{"formula": "amorphous In-Ga-Zn oxide (In:Ga:Zn = 3:1:2)", "case": "O atom (bonded to 1 In, 1 Ga and 2 Zn; 2.89 Å from the defect) at an O vacancy (charge +2; the missing O was bonded to 1 In, 2 Ga and 1 Zn; nearest metals Zn at 2.2 Å, Ga at 2.3 Å, Ga at 2.4 Å, In at 2.5 Å and Zn at 3.4 Å)", "xc": "DFT-r2SCAN", "remark": "not checked against measurements; a learned potential made the glass; without the cell's charged background, about 0.2 eV higher per unit of positive charge; with the core hole its sign may differ", "ΔEB(O 1s, initial state) with respect to the pristine-film O average [eV]": -0.08, "initial-state O 1s core-level shift (CLS) from the same atom's binding energy in the pristine structure [eV]": 0.12}
{"formula": "diamond cubic Si", "case": "substitutional Te adjacent to substitutional Te, charge +1, spin 1/2, about C3v symmetry", "xc": "DFT-HSE06", "remark": "probably depends on the cell's size", "integrated spin density summed over all Si sites [electrons]": 0.96, "integrated spin density summed over all Te sites [electrons]": 0.04}
{"formula": "β-Ga₂O₃", "sg": "C2/m, #12", "case": "S replacing O, charge +4, on the O site with 3 Ga at 1.84 to 1.94 Å", "xc": "DFT-r2SCAN", "remark": "such values missed their lab check; metastable, as the same atoms form a lower defect", "initial-state O 1s core-level shift ΔEB with respect to the perfect crystal for the atom at 2.0 Å from the defect centre [eV]": 3.64, "initial-state O 1s core-level shift ΔEB with respect to the perfect crystal for the atom at 2.1 Å from the defect centre [eV]": 3.23, "initial-state O 1s core-level shift ΔEB with respect to the perfect crystal for the atom at 2.7 Å from the defect centre [eV]": 1.73, "initial-state O 1s core-level shift ΔEB with respect to the perfect crystal for the atom at 2.8 Å from the defect centre [eV]": 1.49, "initial-state O 1s core-level shift ΔEB with respect to the perfect crystal for the atom at 2.9 Å from the defect centre [eV]": 1.42, "initial-state O 1s core-level shift ΔEB with respect to the perfect crystal for the atom at 3.0 Å from the defect centre [eV]": 1.26}
{"formula": "trigonal Al₃Ni₂", "sg": "P3̄m1, #164", "case": "Cu impurity, rich limits set by the pure elements or spontaneous vacancies, ignoring other compounds", "xc": "DFT-r2SCAN", "remark": "this method missed its lab check", "Q (V_Ni mechanism, equilibrium, Ni-rich, from the most stable site) [eV]": 5.34, "Al-rich equilibrium activation enthalpy of diffusion via V_Ni, with its most stable site as the zero of energy [eV]": 3.32}
{"formula": "atomic Co adsorbed on Al/Co-terminated CoAl(110) precovered with 4.4 AlCl per nm²", "case": "0.91 nm² cell", "xc": "rev-vdW-DF2", "remark": "this method missed its lab check on clean surfaces; the program warned about an electronic state", "ΔΔE_ads vs. clean surface (positive = weaker binding) [eV]": -0.46}
{"formula": "monoclinic HfO₂", "case": "Sn replacing Hf adjacent to the N interstitial, in its lowest form at each charge", "xc": "DFT-HSE06", "remark": "not checked against measurements", "defect relaxation volume for q = 0 [Å^3]": 2.5}
{"formula": "amorphous In2O3", "case": "O atom (bonded to 4 In at 2.13 to 2.23 Å), defect-free, quenched sample 7", "xc": "DFT-r2SCAN", "remark": "such values missed their lab check; a learned potential made the glass", "¹⁷O quadrupole coupling constant (C_Q) [MHz]": 1.21, "electric field gradient asymmetry parameter": 0.68}
{"formula": "abstraction YCl₃(g) + SiCl₃(g) → YCl₂(g) + SiCl₄(g)", "xc": "r²SCAN-D4//ωB97X-D3(BJ)", "remark": "the same calculation in ωB97M-V missed its lab check on activation energies; the saddle lies below the separated products", "doublet TS enthalpy relative to isolated reactants (T = 298 K) [kJ mol⁻¹]": -40.3}
{"formula": "monoclinic O₂Zr", "case": "Ga replacing Zr adjacent to Ta replacing Zr, charge -1, spin 1/2, about C1 symmetry, nucleus: O with 1 Ga at 2.07 Å, 2 Zr at 2.17 to 2.42 Å and 1 Ta at 2.22 Å, 2.22 Å from the atom with the most spin", "xc": "PBEsol on HSE06 geometries", "a_iso(¹⁷O) [MHz]": -0.33, "¹⁷O dipolar hyperfine coupling T (A∥ = a_iso + 2T) [MHz]": -2.81, "¹⁷O quadrupolar coupling constant CQ [MHz]": -2.41, "spin density integrated over the atom's Voronoi cell [electrons]": 0.027}
{"formula": "NiCl2 adsorbed on Al-terminated NiAl(100)", "xc": "rev-vdW-DF2", "remark": "this method missed its lab check on binding energies", "free energy of adsorption with harmonic vibrational contributions at 200 °C and 10 Pa [eV]": -4.22, "free energy of adsorption with harmonic vibrational contributions at 300 °C and 10 Pa [eV]": -3.95, "free energy of adsorption with harmonic vibrational contributions at 400 °C and 10 Pa [eV]": -3.69}
{"formula": "amorphous HfO₂ capacitor with TaN(001) electrodes and 4.8 excess O atoms per nm²", "case": "O atom (bonded to 1 Ta at 1.99 Å and 2 Hf at 2.11 to 2.34 Å; 2.6 Å from the defect's centre; 1.9 Å into the amorphous HfO2 from the electrode's outer plane) at O on N's site (0.9 Å outside the electrode's outer plane) in a stack", "xc": "LAK ΔSCF on r²SCAN geometries", "remark": "atoms' shifts narrowly missed their lab check; one small model of the interface; the stack has a lower, rebuilt form; the oxide's binding energies are probably too high", "O 1s CEBE (zero at EF, scale calibrated to one measured line) [eV]": 530.15}
{"formula": "MoN", "sg": "Pnma", "case": "Ga migration by the vacancy mechanism, on Mo's site, paired with a vacancy of Mo, axes b < c < a", "xc": "optB86b-vdW on r²SCAN geometries", "remark": "not checked against measurements; the perfect host can distort, which makes this less sure; a structure wasn't relaxed in its final electronic state", "impurity–vacancy binding energy (positive if attractive) [eV]": 0.60}